C9H16N2O7S [P21, no. 4]
functional: r2SCAN+rVV10
me*: 9.40 m_e

AuNiTaTi [P4mm, no. 99]
functional: DFT-r2SCAN
Ta quadrupolar coupling magnitude: 1154 MHz
highest NQR transition frequency for Ta: 247 MHz
zz component of the Ni electric-field-gradient tensor in its principal axis system: -3.81 ×10²¹ V/m²
EFG asymmetry parameter η at the Ni site: 0.00
Ni quadrupolar coupling magnitude: 14.9 MHz
highest NQR transition frequency for Ni: 7.45 MHz

Ce10S19 [P42/n]
functional: DFT-r2SCAN
mean atomic volume: 23 Å³/atom

FeMnZn6 [P4/mmm, no. 123]
functional: DFT-r2SCAN
reflectance at 450 nm: 49 %
reflectance at 550 nm: 50 %
reflectance at 633 nm: 52 %
reflectance at 650 nm: 52 %

ordered Ta0.5Nb2.5Pt [P-4m2, no. 115]
functional: DFT-r2SCAN
unscreened free-electron (Drude) plasma energy: 2.57 eV
unscreened plasma energy (minimum over polarisation directions): 2.50 eV
position of the lowest plasmon resonance: 16.33 eV
localized surface plasmon resonance quality factor −ε1/ε2 at 633 nm: 0.14
solar absorptance αs (opaque): 33 %
visible transmittance T_vis at a film thickness of 10 nm: 11 %

GeMoSi [P4/nmm, no. 129]
functional: DFT-r2SCAN
zz component of the Mo electric-field-gradient tensor in its principal axis system: -8.49 ×10²¹ V/m²
EFG asymmetry parameter η at the Mo site: 0.00
Mo quadrupolar coupling magnitude: 4.51 MHz
highest NQR transition frequency for Mo: 1.35 MHz
zz component of the Ge electric-field-gradient tensor in its principal axis system: -2.70 ×10²¹ V/m²
EFG asymmetry parameter η at the Ge site: 0.00

CuFe3O16P4 [Pm, no. 6]
functional: r2SCAN+U
magnetic moment per atom: 0.1 μ_B/atom

Cr5Mo3 [Cmmm, no. 65]
functional: DFT-r2SCAN
Mo 4d PDOS at EF (states/eV/Mo atom): 0.23
Cr 3d PDOS at EF (states/eV/Cr atom): 0.23